First-principles data

We ran r²SCAN+rVV10 on HNMe2 adsorbed on bare MgO(100) (undissociated, 0.71 molecules/nm²) and found that its shortest bond from adsorbate N to surface Mg is 2.28 Å and its largest change in C–N bond distance upon adsorption is 0.011 Å.